Calculated properties

Calculations on a Si atom (bonded to 1 Cl at 2.07 Å and 3 Si at 2.30 to 2.37 Å; bonded to the added Cl; 0.9 Å into the Si from the interface) at a Si dangling bond (backed by three Si, a centre of the Pb family) with added Cl (charge 0; 0.2 Å into the Si from the interface) in a stack of SiO2 on Si(001) (model 3) with HSE06 ΔSCF (remark: atoms' shifts narrowly missed their lab check; one small model of the interface; the frozen core made Si's shifts 12% too large in test molecules) yield a Si 2p core-level binding-energy shift ΔEB from the average peak position inside the pristine silicon of 0.71 eV.
Calculations on a Si atom (bonded to 3 O at 1.67 to 1.78 Å and 2 C at 1.95 to 2.09 Å; bonded to the added C; 1.2 Å into the amorphous SiO2 from the interface at the C face (000-1) of 4H-SiC) at interstitial C (charge -1; spin moment 1 μB; 0.4 Å into the amorphous SiO2 from the interface at the C face (000-1) of 4H-SiC) in a stack of SiO2 on the polar faces of 4H-SiC (model 3) with HSE06 ΔSCF (remark: atoms' shifts narrowly missed their lab check; one small model of the interface; the mean of any spin-split line; a lower structure may be missing; the frozen core made Si's shifts 12% too large in test molecules; not converged with the cell's size) yield a XPS binding-energy shift of Si 2p from the same atom's defect-free value of -1.15 eV.